Simulation summary

Ru(0001) (clean surface), reaction hexyne → C6H9* + H* (by C-H scission; hexyne = 3-hexyne), 1.01 nm² cell; r2SCAN+rVV10; Bader charge of the reacting Ru atom at the transition state: 0.15 e; Bader charge of the reacting C atom at the transition state: -0.05 e; Bader charge of the reacting H atom at the transition state: -0.06 e